sigma-9 (221)[1-10] symmetric tilt grain boundary in bcc Mo containing Ga, solute swapped for a Mo atom 2.3 Å from the plane of the boundary, one per 0.89 nm² of boundary area by r2SCAN (remark: this method missed its lab check) => segregation energy ΔE_seg from a bulk Mo substitutional site (negative if bound) -0.40 eV